Calculated properties

Compound, Space group, Case, Functional, Remark, Result
HBr adsorbed on bare Pt(111), -, "coverage 0.94 per nm², reacted: split into Br (on Pt) and H (on Pt), 1 Br-H bond opened", r²SCAN+rVV10, -, non-local van der Waals contribution to the adsorption energy -0.29 eV
gaseous Mo(allyl), -, name: (allyl)molybdenum, PBE0-D3(BJ)//ωB97X-D3(BJ), not checked against measurements; a ground state's spin is unsure, adiabatic electron affinity (EA_a) 0.66 eV; first VDE of the corresponding monoanion 0.64 eV
ligand exchange [Ni(H2O)6]²⁺ + C3H2O4²⁻ ⇄ [Ni(C3H2O4)(H2O)4]⁰ + 2 H2O in aqueous medium, -, "ligand, in any protonation state: malonate", r²SCAN-D4/SMD//B3LYP-D4 with no outer waters, the same calculation in ωB97M-V/SMD missed its lab check; the method's mean absolute error on like measurements is 8.8 log units, lg K for complex formation at 25 °C 15.5
TiF on Si-terminated C54-TiSi2(111), -, -, rev-vdW-DF2, -, "total net Bader charge summed over the adsorbate atoms 0.77 e; work-function difference between the surface with and without the adsorbate, one adsorbate per 1.36 nm² 0.32 eV; highest adsorbate normal-mode frequency (harmonic approximation) 678 1/cm"
tetragonal (P42/nmc) ZrO2 with N on 3.12% of the anion sites and F on 3.12% of the anion sites, -, "stress-free, Zr32O60N2F2 cell", r²SCAN+rVV10, this method missed its lab check, "⟨ε^S⟩, static relative permittivity 54.8; smallest eigenvalue of the static εr tensor at zero strain change 19.2; intermediate principal component of the static permittivity tensor (clamped) 63.1; largest principal static εr at constant strain 82.3"
the reaction cyclo[C(O)CH2CH2CHCHCH2CH2CH]* → cyclo[C(O)CH2CHCHCHCH2CH2CH]* + H* on Cu(111), -, -, rev-vdW-DF2, not checked against measurements, "reaction energy relative to isolated adsorbed species, without coadsorbate interactions 0.34 eV"
GaN, -, "H_{i}-As_{N} pair, charge +1, Cs symmetry, local vibrational mode: the highest of 4, mainly a stretch of N-H", PBEsol at r²SCAN's lattice, -, harmonic wavenumber for a supercell of 72 lattice sites with single-k-point sampling 2916 1/cm
gas-phase dissociative electron attachment e⁻ + Ga(acac)2 → Ga(acac) + acac⁻, -, acac: acetylacetonato, ωB97M-V//ωB97X-D3(BJ), not checked against measurements, thermochemical onset at 0 K -0.92 eV
gas-phase dissociative electron attachment e⁻ + Hf(MeCp)Me(OMe) → Hf(MeCp)Me + OCH3⁻, -, -, PBE0-D3(BJ)//ωB97X-D3(BJ), not checked against measurements, thermochemical onset at 0 K 3.76 eV
a-In-Zn-O (cation ratio In:Zn = 1:3), -, "O atom (bonded to 2 In and 2 Zn; 3.20 Å from the defect) at an O vacancy (charge +2; the missing O was bonded to 2 In and 1 Zn; nearest metals In at 2.3 Å, Zn at 2.3 Å, In at 2.7 Å, Zn at 2.8 Å and Zn at 2.9 Å)", r²SCAN, such values missed their lab check; a learned potential made the glass, ¹⁷O quadrupolar coupling constant C_Q 2.08 MHz; quadrupolar asymmetry 0.46
amorphous phase of In-Ga-Zn-O with 2:2:1 cation stoichiometry, -, "O atom (bonded to 3 Ga; 3.74 Å from the defect) at interstitial H (charge +1; as a hydroxyl; nearest metals Ga at 2.4 Å, In at 2.5 Å, Ga at 2.5 Å, Zn at 2.6 Å and Ga at 2.9 Å)", LAK on r²SCAN geometries, such values missed their lab check; a learned potential made the glass, ¹⁷O quadrupolar coupling constant C_Q 3.81 MHz
gas-phase dissociative electron attachment e⁻ + GeH2(NHMe2) → GeH(NHMe2)⁻ (as loosely held pieces) + H, -, -, B2GP-PLYP-D3(BJ)//ωB97X-D3(BJ), not checked against measurements, thermochemical onset at 0 K 2.70 eV
gaseous SiF(SH), -, name: fluoro(sulfanyl)silicon, ωB97M-V//ωB97X-D3(BJ), -, Si 3p component of the MO hosting the attached electron after geometry relaxation of the anion 87 %; F 2p component of the MO hosting the attached electron after geometry relaxation of the anion 5 %; RMS orbital radius of the additional electron in the relaxed negative ion 2.0 Å
a-InGaZnO4 cooled at a rate of 3 × 10¹² K/s, -, "Zn atom (bonded to 4 O; 2.91 Å from the defect) (the lower in coupling of 2 such) at an O vacancy holding one H (charge -1; as H on metal; the missing O was bonded to 2 In and 1 Zn; nearest metals Zn at 1.4 Å, Ga at 1.5 Å, In at 2.4 Å, Zn at 2.9 Å and Zn at 3.5 Å)", r²SCAN, "such values missed their lab check; a learned potential made the glass; metals trap two of the electrons, and in HSE06 such forms are almost never as stable as charge +1", ⁶⁷Zn quadrupole coupling constant (C_Q) 27.4 MHz; quadrupolar asymmetry 0.84
orthorhombic TaRuTe4, Pmn21, "relaxed using the r2SCAN functional, a the shortest axis and c the longest", LAK + Boltzmann transport with a constant relaxation time, "the same calculation in r2SCAN missed its lab check on Hall coefficients for a constant mean free path; without dispersion, so weakly bound layers or chains may lie too far apart; a component's sign depends on the scattering that is assumed; so anisotropic that a polycrystal's value can lie far from the mean", initial slope dρ_H/dB of the ordinary Hall resistivity for B ∥ a at 295 K (negative if electron-like) 70.1 ×10⁻¹⁰ m³/C; weak-field ordinary Hall coefficient at 295 K with the magnetic field along the b axis 13.4 ×10⁻¹⁰ m³/C; ordinary weak-field Hall coefficient at 295 K with the field along the c axis (negative for electron-like carriers) -3.21 ×10⁻¹⁰ m³/C; directionally averaged low-field Hall coefficient R0 at T = 295 K 26.8 ×10⁻¹⁰ m³/C
planar-constrained hexagonal h-GaN with 25% of the cations replaced by Ca and 25% by Hf, -, "fully relaxed, single Ga24Ca12Hf12N48 SQS", r²SCAN+rVV10, -, average Bader charge per Ga atom 1.62 e; average Bader charge per Ca atom 1.43 e; average Bader charge per Hf atom 2.34 e; average Bader charge per N atom -1.75 e
pristine α-Al2O3(0001), -, "ordered monolayer of the carboxylic acid C12H24O2 (R-COOH → RCOO* + H*, R = undecyl, H* on a surface anion)", BEEF-vdW on rev-vdW-DF2 geometries, "not checked against measurements; a small difference, which magnifies errors", reaction energy per additional molecule as coverage goes from 2.56 to 3.41 nm⁻² (negative if favourable) -3.5 eV; reaction energy per additional molecule as coverage goes from 3.41 to 5.11 nm⁻² (negative if favourable) -1.7 eV
gas-phase reaction Sn(iBu)Cl3 → SnHCl3 + Me2C=CH2, -, -, transition-state theory on CCSD(T)//PBE0-D3(BJ), not checked against measurements, log10 of the high-pressure-limit unimolecular rate constant k∞ in s⁻¹ at 200 °C -17.5; log10 of the high-pressure-limit unimolecular rate constant k∞ in s⁻¹ at 300 °C -12.2; log10 of the high-pressure-limit unimolecular rate constant k∞ in s⁻¹ at 400 °C -8.4
free-standing (010) slab of polar orthorhombic (Pca21) ZrO2 with 6 cation layers, -, "polar along c, each face carrying 1 × 2 Cl in place of 1 O per 27 Å²", one-shot HSE06 on r²SCAN+rVV10 orbitals and geometries, not checked against measurements; the k-mesh can miss a band edge, average ionization potential of the two surfaces 8.50 eV; average electron affinity (EA) of the top and bottom surfaces 4.16 eV; calculated band gap (counting any surface states) 4.34 eV
unsupported 6-cation-layer slab model of the rutile (P42/mnm) TiO2 (110) surface, -, "2×1 surface cell, no adsorbates", LDA on r²SCAN+rVV10 geometries, not checked against measurements; these methods wrongly put other TiO2 phases below rutile, relative energy E_rel (bulk P42/mnm rutile = 0) 160.4 meV per cation
reaction Ir(C2H4)2Cp(g) + 6 chd(g) → Ir(s) + 7 C6H6(g) + 7/2 H2(g) + 3 CH4(g), -, "chd: 1,3-cyclohexadiene", ωB97M(2) with measured sublimation enthalpies, the same calculation in ωB97M-V missed its lab check, reaction enthalpy at 298 K -4.73 eV
amorphous In-Ga-Zn oxide (In:Ga:Zn = 3:1:1), -, "Zn atom (bonded to 4 O; 3.60 Å from the defect) at an O vacancy holding one H (charge +1; as H on metal; the missing O was bonded to 3 In and 1 Ga; nearest metals Ga at 1.7 Å, In at 2.3 Å, In at 2.6 Å, In at 2.7 Å and In at 3.3 Å)", r²SCAN, "not checked against measurements; a learned potential made the glass; without the cell's charged background, about 0.2 eV higher per unit of positive charge; with the core hole its sign may differ", initial-state Zn 1s core-level shift (CLS) from the mean Zn binding energy in the defect-free film 0.07 eV; initial-state Zn 1s core-level binding energy shift relative to the same atom in the defect-free structure 0.19 eV
rutile TiO2 with 2 Ti replaced by Bi and 1 oxygen vacancy in a supercell of 12 formula units, -, "lowest-energy config. found, stress = 0, SG P1, ideal rutile axes, a ≤ b", DFT-LDA, "the same calculation in r2SCAN+rVV10 missed its lab check; the rutile cell is partly reconstructed; the rutile cell can't hold a distortion that may lower it; functionals disagree on whether it's polar; the cell is polar, so this may be a frozen ferroelectric's response; undoped rutile TiO2 comes out much too soft", soft-mode frequency ωs in the a direction 110 1/cm; soft TO mode frequency for E ∥ b 183 1/cm; soft-mode wavenumber along c 106 1/cm; ratio of the soft-mode dielectric strength to the ionic permittivity along a 0.12; Δε_soft/ε_ion along b 0.11; Δε_soft/ε_ion along c 0.13
amorphous In-Ga-Zn oxide (In:Ga:Zn = 2:1:2), -, "O atom (bonded to 2 In, 1 Ga and 1 Zn; to 2 In and 1 Ga without the defect; 1.72 Å from the defect) at interstitial H (charge -1; as a hydroxyl; nearest metals Ga at 2.3 Å, In at 2.4 Å, In at 2.6 Å, Zn at 2.7 Å and In at 2.9 Å)", HSE06 on r²SCAN geometries, "such values missed their lab check; a learned potential made the glass; metals trap two of the electrons, and in HSE06 such forms are almost never as stable as charge +1", ¹⁷O quadrupolar coupling constant C_Q -4.01 MHz
amorphous phase of In-Ga-Zn-O with 3:1:2 cation stoichiometry, -, "In atom (neighbours O at 2.12, 2.14, 2.14, 2.14, 2.33 and 2.41 Å; nearest metal In at 3.20 Å; 3.32 Å from the defect) at interstitial H (charge 0; as H on metal; nearest metals Zn at 1.9 Å, In at 2.1 Å, In at 2.4 Å, Zn at 2.8 Å and In at 3.3 Å)", r²SCAN, a learned potential made the glass; the structure isn't a minimum in HSE06; this method's Ga and In couplings were 30 to 70% too small in two measured radicals; the isotropic part lacks core polarization; this form is never the stable one in HSE06, a_iso(¹¹⁵In) -44.4 MHz; smallest-magnitude principal value of the ¹¹⁵In hyperfine tensor -43.7 MHz; ¹¹⁵In HFCC (intermediate-magnitude principal component) -44.4 MHz; largest-magnitude principal value of the ¹¹⁵In hyperfine tensor -45.1 MHz
RuSi, Pm-3m, "jump of one host Ru atom into a neighboring Ru vacancy, 2.91 Å jump with fractional vector 1, 0, 0", GGA-PBEsol, not checked against measurements, energy barrier Eb 4.01 eV
Si-Si scission by F⁻(aq) (Si model cluster: Si(OH)2F-SiH3), -, "with 3 extra explicit water molecules and 1 M etchant, via an associative route", DLPNO-CCSD(T)/CBS//B3LYP-D4 plus ωB97M-V/SMD solvation, this method missed its lab check, "G(reactant complex) − G(separated reactants) at 25 °C 18.4 kJ mol⁻¹; activation free energy from the separated reactants to the first transition state (Si–F bond formation) at 25 °C 26.6 kJ mol⁻¹; Gibbs energy change from the separated reactants to the first intermediate (adduct) at 25 °C 1.5 kJ mol⁻¹; ΔG(TS2, Si–Si cleavage) vs. separated reactants at 25 °C 55.1 kJ mol⁻¹; G_rel of intermediate 2 after bond scission and attachment of a new group to the center (25 °C, reference: separated reactants) 31.3 kJ mol⁻¹; ΔG(separated reactants → product complex) at 25 °C -111.4 kJ mol⁻¹"
gas-phase reaction between SiH(CH3)3 and atomic H yielding Si(CH3)3 and H2 by abstraction, -, -, transition-state theory with Eckart tunneling on ωB97M-V//ωB97X-D3(BJ), a lower saddle may exist, base-10 logarithm of the high-pressure-limit probability of reaction per collision at 100 °C -3.5; base-10 logarithm of the high-pressure-limit probability of reaction per collision at 200 °C -3.1; base-10 logarithm of the high-pressure-limit probability of reaction per collision at 300 °C -2.9; base-10 logarithm of the high-pressure-limit probability of reaction per collision at 400 °C -2.7
O-enriched TiN(001)/monoclinic HfO2(010)/TiN(001) heterostructure (O excess of 7.5 nm⁻²), -, "O vacancy (1.6 Å into the monoclinic HfO2(010) from the electrode's outer plane; nearest its centre are Hf at 2.1 Å, Ti at 2.1 Å and O at 2.2 Å) in a stack", PBEsol on r²SCAN geometries, atoms' shifts narrowly missed their lab check; one small model of the interface; a lower structure may be missing, "defect-induced N 1s BE shift in the initial-state approximation (one atom, 3.1 Å from the defect center) 0.14 eV; defect-induced Hf 4f BE shift in the initial-state approximation (one atom, 3.1 Å from the defect center) -0.02 eV; defect-induced Ti 2p BE shift in the initial-state approximation (one atom, 3.2 Å from the defect center) 0.10 eV; defect-induced O 1s BE shift in the initial-state approximation (one atom, 3.2 Å from the defect center) 0.14 eV; defect-induced Ti 2p BE shift in the initial-state approximation (one atom, 3.4 Å from the defect center) 0.11 eV"
a-SiO2 slab with 4.1 surface OH per nm², -, "dimethylbis(methylcyclopentadienyl)hafnium adsorbed, A = 1.45 nm² per cell", optB88-vdW//r²SCAN+rVV10, not checked against measurements; one patch of a glass that a learned potential made; the slab has a lower form, non-dissociative adsorption energy (negative if bound) -1.30 eV
(110) surface of silicon with every outermost atom terminated by a single hydrogen atom, -, "etch step (*Si)(*SiH)2SiH + H2O(g) → (*SiH)2SiH(OH) + *SiH (H2O breaking the Si-Si back bond), simulation cell of 1.25 nm²", HSE06-D3(BJ)//r²SCAN+rVV10, not checked against measurements, adsorption energy ΔE_ads of the unreacted species (more negative = more strongly bound) -0.13 eV; ΔE (separated reactants → product) -0.03 eV
"silicon–nitrogen bond rupture in a cluster model of polysilazane or hydrogen-rich nitride, SiH3-NHSiH3, on reaction with the HF2⁻ anion in aqueous media", -, "with 3 extra explicit water molecules and 1 M etchant, via an associative route", DLPNO-CCSD(T)/CBS//B3LYP-D4 plus ωB97M-V/SMD solvation, this method missed its lab check, "G(reactant complex) − G(separated reactants) at 25 °C 29.2 kJ mol⁻¹; relative Gibbs energy of TS1 (Si-F bond forming and H transfer, 25 °C, separated reactants taken as zero) 50.0 kJ mol⁻¹; free energy of the adduct intermediate relative to the isolated reactants at 25 °C -8.4 kJ mol⁻¹; ΔG(separated reactants → product complex) at 25 °C -23.6 kJ mol⁻¹"